Zr2TiV3O2 (Imm2); HSE06 hybrid DFT (remark: doubtful: the cell and its end members may not have kept one structure); enthalpy of mixing ΔH_mix from the Cmmm end members ZrTi2O and ZrV2O 45.47 meV/atom